With HSE06-D3(BJ) on r²SCAN+rVV10 geometries, we obtain for one F atom on suspended 1H-WS₂ monolayer with a closest-spaced top–bottom pair of S vacancies (at the maximum of the minimum-energy path through the sheet) (remark: bonds of the sheet break open) a total spin magnetic moment of 1 Bohr magnetons, a size of the largest atomic magnetic moment antiparallel to the main moment, integrated over its PAW sphere of 0.86 Bohr magnetons, a maximum atomic magnetic moment, absolute value integrated over the PAW sphere of 0.94 Bohr magnetons and a calculated E_g at Γ (79-atom periodic sheet) of 1.46 eV.
Calculations on the reaction Hf(cyclo[CCHCHCHCH])CpCl* → Hf(cyclo[CCHCHCHCH])Cl* + (Cp)* on Hf/N-terminated HfN(100) with optB88-vdW//rev-vdW-DF2 (remark: the same calculation in rev-vdW-DF2 missed its lab check) yield a forward activation barrier from the adsorbed reactant of 1.09 eV.
Calculations on a Ge dangling bond (backed by two Si and one Ge) with Sb in place of the Ge near the interface of SiO2 on relaxed Si0.5Ge0.5(001) (0.9 Å into the Si0.5Ge0.5 from interface 1) with HSE06 (remark: one site in one model; this method missed its lab check) yield an isotropic 121Sb hyperfine splitting constant of the atom bearing the most spin density, in the +1 charge state of -273.4 MHz.
With r²SCAN molecular dynamics, we obtain for one impact of a neutral 25 eV Kr atom on fluorinated m-HfO₂(-111) (18.3 F/nm²) (incidence normal to the surface, impact site 0.1 Å from the uppermost Hf atom, passing 0.54 Å from F sitting 1.8 Å above the top and 0.10 Å from Hf sitting at the top, target at 0 K) (remark: not checked against measurements; one trajectory, not a mean) a number of ruptured slab bonds left unhealed between the remaining atoms after relaxation of 6 and a number of new bonds in the slab between the atoms that remain, after relaxing of 5.